Simulation summary

With r2SCAN meta-GGA, we obtain for ScIn2AlGaN5 in Cm a polycrystalline shear modulus in the Voigt-Reuss-Hill approximation of 67.49 GPa, a Hill Young's modulus E_H of 177.8 GPa, an alloy formation enthalpy from the Cm parent compounds ScIn2Ga2N5 and ScIn2Al2N5 of 0.288 meV/atom, a ν (Hill average) of 0.317, a longitudinal wave velocity of the polycrystalline aggregate of 6.771 km s⁻¹ and a transverse acoustic velocity v_T in polycrystalline form of 3.502 km s⁻¹.
With DFT (PBEsol), we obtain for CsLaIn2I6 in R3 a polycrystalline shear modulus in the Voigt-Reuss-Hill approximation of 1.73 GPa, a Hill Young's modulus E_H of 4.92 GPa, a c11 of 13.31 GPa and a c12 of 11.68 GPa.
Calculations on Ag2Al2SeS3 in C2 with DFT (PBEsol) yield a polycrystalline shear modulus in the Voigt-Reuss-Hill approximation of 19.61 GPa, a Hill Young's modulus E_H of 53.84 GPa, a Γ-point frequency of the computational cell's topmost phonon branch of 431.9 cm^-1, an alloy formation enthalpy from the I-42d parent compounds AgAlS2 and AgAlSe2 of 3.226 meV/atom, a ν (Hill average) of 0.373 and a longitudinal wave velocity of the polycrystalline aggregate of 4.748 km s⁻¹.
Calculations on Ta2WMo8 in C2/m with EAM (force field) yield a polycrystalline shear modulus in the Voigt-Reuss-Hill approximation of 114.2 GPa, a Hill Young's modulus E_H of 299.0 GPa, a ν (Hill average) of 0.310, a longitudinal wave velocity of the polycrystalline aggregate of 5.782 km s⁻¹, a transverse acoustic velocity v_T in polycrystalline form of 3.037 km s⁻¹ and an elastic-constant Debye temperature T_D of 401.1 K.
Calculations on SrPt3Ga2 in P6/mmm with r2SCAN meta-GGA yield a polycrystalline shear modulus in the Voigt-Reuss-Hill approximation of 68.45 GPa, a Hill Young's modulus E_H of 176.9 GPa, a c11 of 226.7 GPa, a c12 of 80.77 GPa, a c13 of 101.3 GPa and a c33 of 267.8 GPa.
Calculations on D019 WIr3 with PET-OMat-S (machine-learned potential) yield a polycrystalline shear modulus in the Voigt-Reuss-Hill approximation of 196.2 GPa, a Hill Young's modulus E_H of 493.5 GPa, a c11 of 604.0 GPa, a c12 of 201.4 GPa, a c13 of 185.1 GPa and a c33 of 711.2 GPa.
Calculations on K2AgSb in Cmcm with HSE06 hybrid DFT yield a polycrystalline shear modulus in the Voigt-Reuss-Hill approximation of 9.72 GPa, a Hill Young's modulus E_H of 24.65 GPa, a ν (Hill average) of 0.269, a longitudinal wave velocity of the polycrystalline aggregate of 2.896 km s⁻¹, a transverse acoustic velocity v_T in polycrystalline form of 1.629 km s⁻¹ and an elastic-constant Debye temperature T_D of 165.1 K.
Calculations on Cd2Si2P3As in C2 with HSE06 hybrid DFT yield a polycrystalline shear modulus in the Voigt-Reuss-Hill approximation of 41.41 GPa, a Hill Young's modulus E_H of 106.0 GPa, a ν (Hill average) of 0.279, a longitudinal wave velocity of the polycrystalline aggregate of 5.631 km s⁻¹, a transverse acoustic velocity v_T in polycrystalline form of 3.116 km s⁻¹ and an elastic-constant Debye temperature T_D of 369.8 K.
Calculations on orthorhombic CoPSe in Pca21, orthorhombic with MACE-MPA-0 (machine-learned potential) yield a polycrystalline shear modulus in the Voigt-Reuss-Hill approximation of 99.91 GPa, a Hill Young's modulus E_H of 244.7 GPa, a ν (Hill average) of 0.225, a longitudinal wave velocity of the polycrystalline aggregate of 6.673 km s⁻¹, a transverse acoustic velocity v_T in polycrystalline form of 3.977 km s⁻¹ and an elastic-constant Debye temperature T_D of 533.9 K.
With MACE-MPA-0 (machine-learned potential), we obtain for InAl3GaBP6 in Cm a polycrystalline shear modulus in the Voigt-Reuss-Hill approximation of 39.78 GPa, a Hill Young's modulus E_H of 103.7 GPa, a Γ-point frequency of the computational cell's topmost phonon branch of 481.7 cm^-1, an alloy formation enthalpy from the Cm parent compounds InGa4BP6 and InAl4BP6 of 3.233 meV/atom, a ν (Hill average) of 0.303 and a calculated Vickers hardness (empirical relation) of 6.007 GPa.
Calculations on triclinic Y3PbGeSi2 in P-1, triclinic with PET-OMAD-S (machine-learned potential) yield a polycrystalline shear modulus in the Voigt-Reuss-Hill approximation of 30.61 GPa, a Hill Young's modulus E_H of 80.76 GPa, a Γ-point frequency of the computational cell's topmost phonon branch of 401.1 cm^-1, a ν (Hill average) of 0.319, a longitudinal wave velocity of the polycrystalline aggregate of 4.242 km s⁻¹ and a transverse acoustic velocity v_T in polycrystalline form of 2.186 km s⁻¹.
Calculations on tetragonal MgLaPd2Zn in I-4m2, tetragonal with PET-OMat-S (machine-learned potential) yield a polycrystalline shear modulus in the Voigt-Reuss-Hill approximation of 14.50 GPa, a Hill Young's modulus E_H of 40.83 GPa, a c11 of 81.45 GPa, a c12 of 67.05 GPa, a c13 of 67.08 GPa and a c33 of 106.2 GPa.
Calculations on orthorhombic Mg2HfZr3In2 in Fmmm, orthorhombic with PET-OMat-S (machine-learned potential) yield a polycrystalline shear modulus in the Voigt-Reuss-Hill approximation of 39.13 GPa, a Hill Young's modulus E_H of 101.2 GPa, a Γ-point frequency of the computational cell's topmost phonon branch of 280.3 cm^-1, an alloy formation enthalpy from the P4/mmm parent compounds MgZr2In and MgHf2In of -1.428 meV/atom, a ν (Hill average) of 0.293 and a longitudinal wave velocity of the polycrystalline aggregate of 4.383 km s⁻¹.
Calculations on hexagonal Hf5Si4 in P63/mcm, hexagonal with SevenNet-0 (machine-learned potential) yield a polycrystalline shear modulus in the Voigt-Reuss-Hill approximation of 52.89 GPa, a Hill Young's modulus E_H of 140.2 GPa, a c11 of 232.8 GPa, a c12 of 114.1 GPa, a c13 of 88.28 GPa and a c33 of 176.1 GPa.
Calculations on orthorhombic LaTaN2O in Pmc21, orthorhombic with MACE-MPA-0 (machine-learned potential) yield a polycrystalline shear modulus in the Voigt-Reuss-Hill approximation of 96.47 GPa, a Hill Young's modulus E_H of 243.5 GPa, a ν (Hill average) of 0.262, a longitudinal wave velocity of the polycrystalline aggregate of 5.797 km s⁻¹, a transverse acoustic velocity v_T in polycrystalline form of 3.291 km s⁻¹ and an elastic-constant Debye temperature T_D of 456.7 K.
With MACE-MPA-0 (machine-learned potential), we obtain for orthorhombic In4GaScN6 in Pmm2, orthorhombic a polycrystalline shear modulus in the Voigt-Reuss-Hill approximation of 49.52 GPa, a Hill Young's modulus E_H of 130.6 GPa, a Γ-point frequency of the computational cell's topmost phonon branch of 607.0 cm^-1, an alloy formation enthalpy from the Pmm2 parent compounds Ga5ScN6 and In5ScN6 of 9.439 meV/atom, a ν (Hill average) of 0.319 and a longitudinal wave velocity of the polycrystalline aggregate of 5.560 km s⁻¹.
Calculations on Mn2Fe5Co in R3m with MEAM (force field) yield a polycrystalline shear modulus in the Voigt-Reuss-Hill approximation of 46.26 GPa, a Hill Young's modulus E_H of 127.2 GPa, a c11 of 253.4 GPa, a c12 of 133.8 GPa, a c13 of 116.6 GPa and a c33 of 275.9 GPa.
With PET-OMat-S (machine-learned potential), we obtain for monoclinic Pt4Mg5Ga in C2/m, monoclinic a polycrystalline shear modulus in the Voigt-Reuss-Hill approximation of 35.07 GPa, a Hill Young's modulus E_H of 93.39 GPa, a Γ-point frequency of the computational cell's topmost phonon branch of 311.9 cm^-1, an alloy formation enthalpy from the P-3m1 parent compounds Pt2Mg3 and Pt2Ga3 of -16.14 meV/atom, a ν (Hill average) of 0.332 and a longitudinal wave velocity of the polycrystalline aggregate of 3.989 km s⁻¹.
With PET-OMAD-S (machine-learned potential), we obtain for monoclinic CuGe2As3 in Cc, monoclinic a polycrystalline shear modulus in the Voigt-Reuss-Hill approximation of 31.46 GPa, a Hill Young's modulus E_H of 81.79 GPa, a ν (Hill average) of 0.300, a longitudinal wave velocity of the polycrystalline aggregate of 4.474 km s⁻¹, a transverse acoustic velocity v_T in polycrystalline form of 2.392 km s⁻¹ and an elastic-constant Debye temperature T_D of 284.6 K.
With DFT (PBEsol), we obtain for orthorhombic Ag2SiSeTe2 in Cmc21, orthorhombic a polycrystalline shear modulus in the Voigt-Reuss-Hill approximation of 14.86 GPa, a Hill Young's modulus E_H of 40.65 GPa, a ν (Hill average) of 0.368, a longitudinal wave velocity of the polycrystalline aggregate of 3.491 km s⁻¹ and a transverse acoustic velocity v_T in polycrystalline form of 1.595 km s⁻¹.
Calculations on Ba2NiO4 in I4/mmm with SevenNet-0 (machine-learned potential) yield a polycrystalline shear modulus in the Voigt-Reuss-Hill approximation of 29.74 GPa, a Hill Young's modulus E_H of 76.93 GPa, a c11 of 109.4 GPa, a c12 of 47.88 GPa, a c13 of 37.94 GPa and a c33 of 95.05 GPa.
Calculations on orthorhombic Fr4Zn2Cd2Sb3As in Imm2, orthorhombic with PET-MAD-S 1.6 (machine-learned potential) yield a polycrystalline shear modulus in the Voigt-Reuss-Hill approximation of 11.84 GPa, a Hill Young's modulus E_H of 30.42 GPa, a Γ-point frequency of the computational cell's topmost phonon branch of 190.7 cm^-1, an alloy formation enthalpy from the P-6m2 parent compounds Fr2ZnCdAs2 and Fr2ZnCdSb2 of 20.90 meV/atom, a ν (Hill average) of 0.284 and a longitudinal wave velocity of the polycrystalline aggregate of 2.550 km s⁻¹.
With PET-OMat-S (machine-learned potential), we obtain for orthorhombic Li3ClI2 in Imm2, orthorhombic a polycrystalline shear modulus in the Voigt-Reuss-Hill approximation of 6.74 GPa, a Hill Young's modulus E_H of 17.82 GPa, a ν (Hill average) of 0.323, a longitudinal wave velocity of the polycrystalline aggregate of 2.934 km s⁻¹, a transverse acoustic velocity v_T in polycrystalline form of 1.502 km s⁻¹ and an elastic-constant Debye temperature T_D of 163.5 K.
Calculations on tetragonal CsRbCd2As2 in P4mm, tetragonal with MACE-MPA-0 (machine-learned potential) yield a polycrystalline shear modulus in the Voigt-Reuss-Hill approximation of 10.26 GPa, a Hill Young's modulus E_H of 25.67 GPa, a c11 of 46.59 GPa, a c12 of 13.16 GPa, a c13 of 10.04 GPa and a c33 of 16.29 GPa.